Computed values

When amorphous Si0.6Ga0.4O1.8 on 4H-SiC is calculated with dielectric-dependent PBE0 (remark: a learned potential made the glass), the calculated energy gap of the insulator is 7.314 eV.